Calculated properties

| compound | symmetry | theory | remark | energy of mixing from BiSeCl and ScSeCl in the P63mc structure [meV/atom] |
|---|---|---|---|---|
| monoclinic Bi3ScSe4Cl4 | Cm | mBEEF | doubtful: it includes the strain energy of another functional's geometry | -15.13 |
| monoclinic BiSc3Se4Cl4 | Cm | mBEEF | doubtful: it includes the strain energy of another functional's geometry | -9.522 |